DFT results

Compound	Space group	Theory	Bulk modulus B0 [GPa]	measured
Hf3Al5	Pmmm, orthorhombic	MACE-MPA-0 (machine-learned potential)	119	-
L12 trinickel silicide	-	GGA-PBEsol	241	-
zinc-blende cadmium monosulfide	-	optB88-vdW	55	CdS (greenockite, P63mc): bulk modulus 62.7 GPa (single crystal, 298 K, adiabatic)
Cs2RbBr3	I4/mmm	SevenNet-l3i5 (machine-learned potential)	10	-
vacancy-ordered double perovskite Cs2MoCl6	Fm-3m	SevenNet-l3i5 (machine-learned potential)	10	-
ordered In0.5Ga0.25Al0.25P	P-4m2, tetragonal	PET-OMat-S+D3(BJ) (machine-learned potential)	74	-
Na5Sr2Bi3	I4/mmm, tetragonal	PET-OMat-S (machine-learned potential)	17	-
In3PAs2	I-4m2, tetragonal	GFN1-xTB (tight binding)	57	-